Simulation summary

Task: estimate the optB86b-vdW result for single-layer MoSe2 stacked on polar single-layer Ga2Se3 with the α-In2Se3 structure (2×2 MoSe2 on the tetrahedral side of a √3×√3 polar layer strained to match, 30° twist, P toward MoSe2) (remark: not checked against measurements).
Answer: valence band maximum relative to the vacuum above -5.090 eV and conduction band minimum relative to the vacuum above -4.024 eV

Q: What does rev-vdW-DF2 with spin-orbit coupling give for an antiparallel bilayer of MoSe2 in AbA BaB stacking (atomic planes listed from the bottom, A/B/C for anions and a/b/c for cations) (remark: not checked against measurements)?
A: The valence band maximum relative to the vacuum above (at Γ) is -5.351 eV, the share of the valence band maximum on layer 1 from the bottom is 50 %, the share of the valence band maximum on layer 2 from the bottom is 50 %, the conduction band minimum relative to the vacuum above (at 0.53 of the way from Γ to K) is -4.193 eV, the share of the conduction band minimum on layer 1 from the bottom is 50 % and the share of the conduction band minimum on layer 2 from the bottom is 50 %.

Task: estimate the rev-vdW-DF2 with spin-orbit coupling result for monolayer WSSe (S-W-Se from bottom to top) on monolayer WSe2 with AbA BcB stacking (sites labeled bottom to top, uppercase for anions and lowercase for cations, strained to the same lattice parameter) (remark: not checked against measurements).
Answer: valence band maximum relative to the vacuum above (at K) -4.495 eV, share of the valence band maximum on layer 1 from the bottom 100 %, share of the valence band maximum on layer 2 from the bottom 0.00 %, conduction band minimum relative to the vacuum above (at K) -3.740 eV, share of the conduction band minimum on layer 1 from the bottom 0.00 % and share of the conduction band minimum on layer 2 from the bottom 100 %

Q: What does r2SCAN+rVV10 give for a bilayer of WSSe (Se-W-S from the bottom) on MoSSe (S-Mo-Se from the bottom) in AbA BcB stacking (sites labeled bottom to top, uppercase for anions and lowercase for cations, strained to the same lattice parameter) (remark: not checked against measurements)?
A: The valence band maximum relative to the vacuum above (at Γ) is -5.911 eV, the share of the valence band maximum on layer 1 from the bottom is 28 %, the share of the valence band maximum on layer 2 from the bottom is 72 %, the conduction band minimum relative to the vacuum above (at K) is -4.552 eV, the share of the conduction band minimum on layer 1 from the bottom is 100 % and the share of the conduction band minimum on layer 2 from the bottom is 0.00 %.

Q: What does DFT (LDA) give for a 5-layer stack of MoS2 in AbA BcB AbA BcB CaC stacking (atomic planes listed from the bottom, A/B/C for anions and a/b/c for cations) (remark: not checked against measurements)?
A: The valence band maximum relative to the vacuum above is -5.519 eV and the conduction band minimum relative to the vacuum above is -4.714 eV.

Task: estimate the DFT (LDA) result for an antiparallel bilayer of PtSe2 in AbC AcB stacking (under a vertical pressure of 1 GPa, sites lettered from the bottom, anions in capitals) (remark: not checked against measurements).
Answer: valence band maximum relative to the vacuum above -5.037 eV and conduction band minimum relative to the vacuum above -4.697 eV

Task: estimate the HSE06 on r2SCAN+rVV10 geometries result for a 0°-aligned BN/BN bilayer (bottom layer Ab, top layer Bc) (P = 1 GPa along the layer normal, ABC notation starting at the bottom, uppercase for anion sites) (remark: not checked against measurements).
Answer: valence band maximum relative to the vacuum above (at K) -6.496 eV, share of the valence band maximum on layer 1 from the bottom 100 % and share of the valence band maximum on layer 2 from the bottom 0.00 %

Q: What does HSE06 on r2SCAN+rVV10 geometries give for an SnS-type monolayer of GeS (at -1% biaxial strain, relaxed from a polar start) (remark: not checked against measurements)?
A: The valence band maximum relative to the vacuum above (at Γ) is -5.517 eV and the conduction band minimum relative to the vacuum above (at 0.78 of the way from Γ to Y) is -3.182 eV.

Q: What does HSE06 on r2SCAN+rVV10 geometries give for a trilayer slab of one MoSe2 layer beneath two WSe2 layers with atomic planes in the sequence AbA CaC AbA (sites labeled bottom to top, uppercase for anions and lowercase for cations, strained to the same lattice parameter) (remark: not checked against measurements)?
A: The valence band maximum relative to the vacuum above (at Γ) is -5.347 eV, the share of the valence band maximum on layer 1 from the bottom is 14 %, the share of the valence band maximum on layer 2 from the bottom is 59 %, the share of the valence band maximum on layer 3 from the bottom is 27 %, the conduction band minimum relative to the vacuum above (at K) is -3.785 eV and the share of the conduction band minimum on layer 1 from the bottom is 100 %.

Task: estimate the r2SCAN+rVV10 result for a 4-layer stack of WSe2 in AbA BcB CbC BcB stacking (sites lettered from the bottom, anions in capitals) (remark: not checked against measurements).
Answer: valence band maximum relative to the vacuum above (at Γ) -5.089 eV, share of the valence band maximum on layer 1 from the bottom 8 %, share of the valence band maximum on layer 2 from the bottom 39 %, share of the valence band maximum on layer 3 from the bottom 42 %, share of the valence band maximum on layer 4 from the bottom 11 % and conduction band minimum relative to the vacuum above (at 0.53 of the way from Γ to K) -3.825 eV

Task: estimate the HSE06 on r2SCAN+rVV10 geometries result for a stack of α-In2Se3-type Ga2Se3 (fourfold side down), α-In2Se3-type Ga2Se3 (fourfold side up) and α-In2Se3-type Ga2Se3 (fourfold side up) (bottom to top) in AbBcA BaCcB CbAaC stacking (atomic planes listed from the bottom, A/B/C for anions and a/b/c for cations) (remark: not checked against measurements).
Answer: valence band maximum relative to the vacuum above (at 0.32 of the way from Γ to M) -3.965 eV, share of the valence band maximum on layer 1 from the bottom 66 %, share of the valence band maximum on layer 2 from the bottom 34 %, share of the valence band maximum on layer 3 from the bottom 0.00 %, conduction band minimum relative to the vacuum above (at Γ) -3.413 eV and share of the conduction band minimum on layer 1 from the bottom 0.00 %

Task: estimate the rev-vdW-DF2 result for an antiparallel bilayer of GaS in AbbA BaaB stacking (atomic planes listed from the bottom, A/B/C for anions and a/b/c for cations) (remark: not checked against measurements).
Answer: valence band maximum relative to the vacuum above -6.154 eV and conduction band minimum relative to the vacuum above -4.094 eV

Task: estimate the rev-vdW-DF2 result for a parallel bilayer of GaS on H-MoTe2 in AbA BccB stacking (sites labeled bottom to top, uppercase for anions and lowercase for cations, strained to the same lattice parameter) (remark: not checked against measurements).
Answer: valence band maximum relative to the vacuum above -5.172 eV and conduction band minimum relative to the vacuum above -4.107 eV

Task: estimate the HSE06 on r2SCAN+rVV10 geometries result for a bilayer of WSSe (S-W-Se from the bottom) in AbA BaB stacking (atomic planes listed from the bottom, A/B/C for anions and a/b/c for cations) (remark: not checked against measurements).
Answer: valence band maximum relative to the vacuum above (at Γ) -4.683 eV, share of the valence band maximum on layer 1 from the bottom 83 %, share of the valence band maximum on layer 2 from the bottom 17 %, conduction band minimum relative to the vacuum above (at K) -3.260 eV, share of the conduction band minimum on layer 1 from the bottom 0.00 % and share of the conduction band minimum on layer 2 from the bottom 100 %

Q: What does DFT (LDA) give for a 4-layer stack of GaSe in AbbA BccB CaaC AbbA stacking (atomic planes listed from the bottom, A/B/C for anions and a/b/c for cations) (remark: not checked against measurements)?
A: The valence band maximum relative to the vacuum above is -5.367 eV and the conduction band minimum relative to the vacuum above is -4.180 eV.

Q: What does r2SCAN+rVV10 give for the AbC/AcB structure of antiparallel (AP) bilayer HfS2 (atomic planes listed from the bottom, A/B/C for anions and a/b/c for cations) (remark: not checked against measurements)?
A: The valence band maximum relative to the vacuum above (at Γ) is -6.680 eV, the share of the valence band maximum on layer 1 from the bottom is 69 %, the share of the valence band maximum on layer 2 from the bottom is 31 %, the conduction band minimum relative to the vacuum above (at M) is -5.119 eV, the share of the conduction band minimum on layer 1 from the bottom is 14 % and the share of the conduction band minimum on layer 2 from the bottom is 86 %.

Task: estimate the HSE06 on r2SCAN+rVV10 geometries result for a parallel bilayer of boron phosphide on WS2 in AbA Bc stacking (sites labeled bottom to top, uppercase for anions and lowercase for cations, strained to the same lattice parameter) (remark: not checked against measurements).
Answer: valence band maximum relative to the vacuum above (at K) -5.436 eV, share of the valence band maximum on layer 1 from the bottom 1 %, share of the valence band maximum on layer 2 from the bottom 99 %, conduction band minimum relative to the vacuum above (at K) -4.171 eV, share of the conduction band minimum on layer 1 from the bottom 5 % and share of the conduction band minimum on layer 2 from the bottom 95 %

Q: What does optB86b-vdW give for an AbA CaC AbA stacked MoS2/MoS2/WS2 heterostructure with WS2 on top (sites labeled bottom to top, uppercase for anions and lowercase for cations, strained to the same lattice parameter) (remark: not checked against measurements)?
A: The valence band maximum relative to the vacuum above is -5.529 eV and the conduction band minimum relative to the vacuum above is -4.415 eV.

Q: What does r2SCAN+rVV10 give for a parallel bilayer of CdI2-type CaCl2 on InSe in AbbA BcA stacking (sites labeled bottom to top, uppercase for anions and lowercase for cations, strained to the same lattice parameter) (remark: not checked against measurements)?
A: The valence band maximum relative to the vacuum above (at 0.22 of the way from Γ to K) is -6.102 eV, the share of the valence band maximum on layer 1 from the bottom is 98 %, the share of the valence band maximum on layer 2 from the bottom is 2 %, the conduction band minimum relative to the vacuum above (at Γ) is -4.136 eV, the share of the conduction band minimum on layer 1 from the bottom is 98 % and the share of the conduction band minimum on layer 2 from the bottom is 2 %.

Task: estimate the rev-vdW-DF2 with spin-orbit coupling result for a bilayer of α-In2Se3 (fourfold side down) in AbBcA BcCaB stacking (atomic planes listed from the bottom, A/B/C for anions and a/b/c for cations) (remark: not checked against measurements; rough, as the gap is nearly or fully closed; a layer's own planes slip at some shifts, so it may keep its form only by symmetry).
Answer: valence band maximum relative to the vacuum above (at 0.30 of the way from Γ to M) -6.457 eV, share of the valence band maximum on layer 1 from the bottom 0.00 %, share of the valence band maximum on layer 2 from the bottom 100 %, conduction band minimum relative to the vacuum above (at 0.04 of the way from Γ to K) -6.439 eV, share of the conduction band minimum on layer 1 from the bottom 3 % and share of the conduction band minimum on layer 2 from the bottom 97 %

Q: What does rev-vdW-DF2 with spin-orbit coupling give for monolayer AlS in the GaSe structure on polar monolayer α-In2Se3 (2×2 on √3×√3 cells, rotated by 30°, the polar layer strained to fit, the polar layer's dipole away from GaSe-type AlS, which lies on its sixfold side) (remark: not checked against measurements)?
A: The valence band maximum relative to the vacuum above (at 0.50 of the way from M to K in the supercell's folded zone) is -6.241 eV, the share of the valence band maximum on layer 1 from the bottom is 28 %, the share of the valence band maximum on layer 2 from the bottom is 72 %, the conduction band minimum relative to the vacuum above (at Γ in the supercell's folded zone) is -5.655 eV, the share of the conduction band minimum on layer 1 from the bottom is 95 % and the share of the conduction band minimum on layer 2 from the bottom is 5 %.

Task: estimate the rev-vdW-DF2 with spin-orbit coupling result for a bilayer of H-MoSTe (Te-Mo-S from the bottom) on WSe2 in AbA BaB stacking (sites lettered from the bottom, anions in capitals, strained to a common lattice) (remark: not checked against measurements).
Answer: valence band maximum relative to the vacuum above (at 0.06 of the way from Γ to K) -6.145 eV, share of the valence band maximum on layer 1 from the bottom 2 %, share of the valence band maximum on layer 2 from the bottom 98 %, conduction band minimum relative to the vacuum above (at 0.56 of the way from Γ to K) -5.321 eV, share of the conduction band minimum on layer 1 from the bottom 62 % and share of the conduction band minimum on layer 2 from the bottom 38 %

Q: What does DFT (LDA) give for parallel-stacked bilayer H-MoTe2 (AbA BcB) (+1% equibiaxial strain, bottom-up stacking notation, uppercase anions) (remark: not checked against measurements)?
A: The valence band maximum relative to the vacuum above is -4.999 eV and the conduction band minimum relative to the vacuum above is -4.121 eV.

Q: What does r2SCAN+rVV10 give for a 5-layer stack of WS2 in AbA BcB CaC AbA CaC stacking (atomic planes listed from the bottom, A/B/C for anions and a/b/c for cations) (remark: not checked against measurements)?
A: The valence band maximum relative to the vacuum above (at Γ) is -5.314 eV, the share of the valence band maximum on layer 1 from the bottom is 2 %, the share of the valence band maximum on layer 2 from the bottom is 13 %, the share of the valence band maximum on layer 3 from the bottom is 36 %, the share of the valence band maximum on layer 4 from the bottom is 40 % and the share of the valence band maximum on layer 5 from the bottom is 10 %.

Task: estimate the HSE06 on r2SCAN+rVV10 geometries result for single-layer WS2 stacked on polar single-layer Al2Se3 with the α-In2Se3 structure (2×2 WS2 on the tetrahedral side of a √3×√3 polar layer strained to match, 30° twist, P toward WS2) (remark: not checked against measurements).
Answer: valence band maximum relative to the vacuum above (at 0.29 of the way from Γ to K in the supercell's folded zone) -4.922 eV, share of the valence band maximum on layer 1 from the bottom 100 %, share of the valence band maximum on layer 2 from the bottom 0.00 %, conduction band minimum relative to the vacuum above (at K in the supercell's folded zone) -3.797 eV, share of the conduction band minimum on layer 1 from the bottom 0.00 % and share of the conduction band minimum on layer 2 from the bottom 100 %

Q: What does HSE06 on r2SCAN+rVV10 geometries give for an antiparallel-stacked heterobilayer of PtSe2 atop GaSe with the stacking sequence AbbA BaC (sites labeled bottom to top, uppercase for anions and lowercase for cations, strained to the same lattice parameter) (remark: not checked against measurements)?
A: The valence band maximum relative to the vacuum above (at 0.21 of the way from Γ to K) is -5.958 eV, the share of the valence band maximum on layer 1 from the bottom is 45 %, the share of the valence band maximum on layer 2 from the bottom is 55 %, the conduction band minimum relative to the vacuum above (at 0.48 of the way from Γ to M) is -4.185 eV, the share of the conduction band minimum on layer 1 from the bottom is 4 % and the share of the conduction band minimum on layer 2 from the bottom is 96 %.

Task: estimate the HSE06 on r2SCAN+rVV10 geometries result for single-layer NbOCl2 with the NbOI2-type structure (relaxed from an initially polar configuration at a biaxial strain of +1%) (remark: not checked against measurements).
Answer: valence band maximum relative to the vacuum above (at X) -6.726 eV and conduction band minimum relative to the vacuum above (at Y) -4.805 eV

Task: estimate the rev-vdW-DF2 with spin-orbit coupling result for the AbC/AcB structure of antiparallel (AP) bilayer HfSe2 (P = 8 GPa along the layer normal, ABC notation starting at the bottom, uppercase for anion sites) (remark: not checked against measurements).
Answer: valence band maximum relative to the vacuum above (at Γ) -5.405 eV, share of the valence band maximum on layer 1 from the bottom 61 %, share of the valence band maximum on layer 2 from the bottom 39 %, conduction band minimum relative to the vacuum above (at M) -5.152 eV, share of the conduction band minimum on layer 1 from the bottom 33 % and share of the conduction band minimum on layer 2 from the bottom 67 %

Task: estimate the HSE06 on r2SCAN+rVV10 geometries result for a stack of α-In2Se3-type In2S3 (fourfold side up), α-In2Se3-type In2S3 (fourfold side up) and α-In2Se3-type In2S3 (fourfold side down) (bottom to top) in AcBbA BaCcB CaAbC stacking (sites lettered from the bottom, anions in capitals) (remark: not checked against measurements; rough, as the gap is nearly or fully closed).
Answer: valence band maximum relative to the vacuum above (at 0.25 of the way from Γ to M) -5.978 eV, share of the valence band maximum on layer 1 from the bottom 100 %, share of the valence band maximum on layer 2 from the bottom 0.00 %, share of the valence band maximum on layer 3 from the bottom 0.00 %, conduction band minimum relative to the vacuum above (at Γ) -5.870 eV and share of the conduction band minimum on layer 1 from the bottom 2 %

Q: What does optB86b-vdW give for monolayer WS2 on a polar monolayer of α-In2Se3-type Ga2S3 (2×2 on √3×√3 cells, rotated by 30°, the polar layer strained to fit, the polar layer's dipole towards WS2, which lies on its fourfold side) (remark: not checked against measurements)?
A: The valence band maximum relative to the vacuum above is -5.680 eV and the conduction band minimum relative to the vacuum above is -4.025 eV.

Q: What does rev-vdW-DF2 with spin-orbit coupling give for a 4-layer stack of InSe in AbbA BccB CaaC BccB stacking (sites lettered from the bottom, anions in capitals) (remark: not checked against measurements)?
A: The valence band maximum relative to the vacuum above (at 0.15 of the way from Γ to K) is -5.601 eV, the share of the valence band maximum on layer 1 from the bottom is 16 %, the share of the valence band maximum on layer 2 from the bottom is 34 %, the share of the valence band maximum on layer 3 from the bottom is 34 %, the share of the valence band maximum on layer 4 from the bottom is 16 % and the conduction band minimum relative to the vacuum above (at Γ) is -5.028 eV.

Q: What does rev-vdW-DF2 give for an antiparallel two-layer stack with H-MoTe2 below, HfS2 above and atomic planes ordered AbA BaC from the bottom up (sites labeled bottom to top, uppercase for anions and lowercase for cations, strained to the same lattice parameter) (remark: not checked against measurements; rough, as the gap is nearly or fully closed)?
A: The valence band maximum relative to the vacuum above is -5.432 eV and the conduction band minimum relative to the vacuum above is -5.421 eV.